formula, space group, functional, result
Ga2Ge, Cmce, r2SCAN meta-GGA, density 5.91 g/cc; signed distance to the hull of all other phases (positive above) 127 meV per atom; atomisation energy per atom 3.06 eV per atom; N(EF) 0.24 per eV per atom
PbBiTe₃ (lead bismuth telluride), "R-3, #148", r²SCAN+rVV10, magnetic moment 0.00 μB/atom
MoPdAg₂ intermetallic, "C2/m, #12", r2SCAN meta-GGA, mean atomic volume 16.2 A^3/atom
Nb₄P₃ (niobium phosphide), "I-43d, #220", r2SCAN meta-GGA, magnetic moment 0.00 μB/atom